TiN(100) with 3 Cl substituted for each N at 2.8 per nm², from the bare surface, recoil ejection of N from the surface, kick along the outward normal to the N atom, which has 4 N-Ti bonds to the surface and lies 2.65 Å below the highest atom, 0.71 nm² cell at 0 K, one trajectory after a recoil of 11.79 eV by r²SCAN molecular dynamics -> instantaneous Ek of N in the surface-normal direction at 66.49 fs 0.13 eV, instantaneous Ek of N in the surface-normal direction at 122 fs 0.30 eV, instantaneous Ek of N in the surface-normal direction at 144.46 fs 0.62 eV, instantaneous Ek of N in the surface-normal direction at 160.36 fs 0.95 eV, instantaneous Ek of N in the surface-normal direction at 174.63 fs 1.00 eV